Computed values

Calculations on oxygen on Re(0001) at +6.5% strain with the mean of r2SCAN and BEEF-vdW (remark: may be unconverged) yield a work function change at 1/4 ML of 0.10 eV.
Calculations on oxygen on a monolayer of Re on Ir on Pd(111) at -3.5% strain with r2SCAN (remark: may be unconverged) yield a work function change at 1/4 ML of 0.01 eV.